First-principles data

| crystal | space group | system | method | remark | result | experiment |
|---|---|---|---|---|---|---|
| Sn2Si3C2Ge3 | No. 119 | Ga_Si (next to 4 C), 1 in every 15 substituted | SevenNet-l3i5 (machine-learned potential) | - | substitution energy 0.0 eV | - |
| W4Mo4Cr | No. 69 | - | PET-OMat-S (machine-learned potential) | - | shear modulus (Hill average) 123.4 GPa; Young's modulus (Hill average) 320.4 GPa; Poisson's ratio (Hill average) 0.298; longitudinal speed of sound in a polycrystal 5.557 km/s; transverse speed of sound in a polycrystal 2.981 km/s; elastic Debye temperature 397.0 K | - |
| NaMg2AlS4 | No. 121 | V_Na^0, supercell of 64 atoms | BEEF-vdW | - | net spin moment of the cell 0.996 μB; largest spin moment on one atom 0.114 μB | - |
| Y3LuSc4In2N10 | No. 5 | - | r2SCAN | doubtful | electron effective mass 0.42 electron masses | - |
| RuRh8 | No. 139 | (100) facet, 16.0 Å thick | HSE06 | - | density of states within about 0.2 eV of the Fermi level 0.817 states/eV per atom | - |
| HfTi3CN2 | No. 1 | - | HSE06 | - | calculated band gap 0.0 eV | - |
| Mg2HfGa5 | No. 2 | Ga_i^0, supercell of 32 atoms | PBEsol | doubtful | density of states within about 0.4 eV of the Fermi level 0.355 states/eV per atom | - |
| LaPdGaAl2 | No. 44 | (010) facet, 8.7 Å thick | r2SCAN | - | density of states within about 0.2 eV of the Fermi level 0.624 states/eV per atom | - |
| α-MnS | No. 225 | - | PBEsol | - | bulk modulus 70 GPa | bulk modulus = 72 GPa (alabandite, powder, isothermal, static compression) |
| MgCu2GeTe4 | No. 121 | Ag_Cu, 1 in every 10 substituted | PET-OMat-S (machine-learned potential) | - | substitution energy 0.0 eV | - |
| Y4InSnC2 | No. 187 | (11-20) facet, 8.9 Å thick | PET-OMAD-S (machine-learned potential) | - | surface energy 1.1 J/m² | - |
| Sc2AgGa | No. 225 | Pt_Ga, 1 in every 8 substituted | HSE06 | - | substitution energy -1.5 eV | - |
| La2TeH4 | No. 166 | P_Te, doped with 25% phosphorus | SCAN+rVV10 | - | net spin moment of the cell 1 μB; largest spin moment on one atom 0.296 μB | - |
| RuCo2Cu | No. 119 | (100) facet, 7.0 Å thick | rev-vdW-DF2 | - | work function 4.9 eV | - |
| NaSeAsS | No. 9 | V_As^0, supercell of 32 atoms | r2SCAN | - | net spin moment of the cell 1 μB; largest spin moment on one atom 0.257 μB | - |
| alpha-rhombohedral B | - | (10-11) facet, 4.0 Å thick | SOGGA | - | surface energy 2.6 J/m² | - |
| HfFeCo4 | F-43m | neutral Fe-on-Hf antisite, 24-atom cell, from the pure elements | PBEsol | - | formation energy 2.3 eV | - |
| W2Mo4C5Si | No. 156 | Sb_Si, 1 in every 4 substituted | r²SCAN+SOC | doubtful: it includes the strain energy of another functional's geometry | substitution energy 2.5 eV | - |
| Nb4AlGeC2 | No. 187 | Ar_i^0, supercell of 32 atoms | TPSS | - | density of states within about 0.4 eV of the Fermi level 0.435 states/eV per atom | - |
| MgCdHg2S4 | No. 121 | - | PBEsol | doubtful | static dielectric constant 14 | - |
| HfTiAuCu | No. 99 | (110) facet, 11.6 Å thick | r²SCAN+SOC | - | work function 4.4 eV | - |
| Cd2Zn4STe5 | No. 8 | - | HSE06 | - | mean distance from Te to its 4 nearest neighbours 2.701 Å | - |
| ZnWO4 | No. 14 | (001) facet, 5.1 Å thick | r2SCAN | - | mean distance to the nearest neighbour 1.822 Å; distance between the film's outermost nuclei 4.309 Å; shortest distance between two atoms 1.767 Å | - |
| Ca4AuAg2In | R-3m | Pt substituting for Au, 1 in 4 | r²SCAN+SOC | - | density of states within about 0.4 eV of the Fermi level 0.540 states/eV per atom | - |